{"compound": "Mo2N (dimolybdenum nitride)", "space_group": "No. 141", "system": "interstitial Si (Si_i) diffusion", "method": "r²SCAN", "QB(Si, TS) from Bader charge analysis [e]": -0.17, "transition-state silicon magnetic moment [μB]": 0.0, "relaxation volume at the saddle point [Å3]": 20.6, "shortest Si-Mo interatomic distance at the saddle point [Å]": 2.29, "shortest Si-N interatomic distance at the saddle point [Å]": 2.83}
{"compound": "Ruddlesden-Popper Ca2TiO4", "system": "stress-free, space group Pbca, the ideal Ruddlesden-Popper cell's axes a ≤ b, single domain at 0 K and fixed strain", "method": "LDA", "remark": "the same calculation in r2SCAN+rVV10 missed its lab check", "εs along a": 63.8, "b-axis static k value": 63.8, "static dielectric constant along c": 17.5}
{"compound": "bcc Mo Σ13 (510)[001] symmetric tilt grain boundary containing Cu", "system": "0.76 nm² per solute atom", "method": "r²SCAN", "remark": "not checked against measurements", "energy change on moving the solute from a substitutional site in bulk Mo to its most stable site on either fracture surface [eV]": -1.85}
{"compound": "amorphous Al2O3 with 7.2 OH per nm²", "system": "reaction [C4H9O3P]H* + MoOCl4 → [C4H9O3P]MoOCl3* + HCl at a full inhibitor layer of butylphosphonic acid (bound by BuPO3H2 + OH* → PC4H10O3* + H2O; 5.4 per nm²), less one molecule per cell,, 1.11 nm² cell, gas at 10 Pa", "method": "transition-state theory on HSE06-D3(BJ)//r2SCAN+rVV10", "remark": "not checked against measurements; one patch of a glass that a learned potential made; the reference layer relaxed to a lower form; the slab has a lower form; with estimated vibrations", "activation energy for reaction out of the adsorbed state from the Arrhenius equation at 400 °C [eV]": 1.23, "log10 of the rate constant from the adsorbed state in s⁻¹ at 400 °C": 2.8, "decadic logarithm of the reaction probability per incident molecule at 400 °C": -7.2}
{"compound": "amorphous Ta2O5 with 4.7 OH per 100 Å² of surface", "system": "reaction O-H* + Ru(PhEt)(Et-chd) → O-Ru(PhEt)(Et-chd·H)* (Ru(PhEt)(Et-chd) = (1-ethyl-1,4-cyclohexadiene)(ethylbenzene)ruthenium), 1.27 nm² supercell", "method": "r2SCAN+rVV10", "remark": "not checked against measurements; a structure isn't fully relaxed; one patch of a glass that a learned potential made; the path runs on past a lower product; the slab has a lower form", "reaction energy to the adsorbed products, relative to the separated reactants [eV]": -1.06}
{"compound": "gaseous TaO(OH)2⁺", "system": "cation of: dihydroxooxotantalum", "method": "ωB97M-V//ωB97X-D3(BJ)", "spin degeneracy of the electronic ground state": 1}
{"compound": "SiCl2F* → SiCl2* + F* on the Si-terminated tetragonal WSi2(112) surface", "method": "rev-vdW-DF2", "remark": "this method missed its lab check", "activation barrier relative to the adsorbed reactant [eV]": 0.83}
{"compound": "a-Si2N2O surface with 1.7 NH2 nm⁻², 3.4 OH nm⁻² and 3.4 NH nm⁻²", "system": "reaction O-[C3H9Si]* + MoO2Cl2 → O-MoOCl2(O[C3H9Si])* at a full inhibitor layer of (dimethylamino)trimethylsilane (bound by SiMe3(NMe2) + H* → SiC3H9* + C2H7N; 2.5 per nm²), 1.18 nm² supercell", "method": "r2SCAN+rVV10", "remark": "one patch of a glass that a learned potential made; the slab has a lower form", "shorter reacting Si-O distance at the transition state [Å]": 1.87, "d_long(Si-O) of the reacting pairs at the TS [Å]": 2.12, "Mo–O distance between the reacting atoms in the transition state [Å]": 2.12}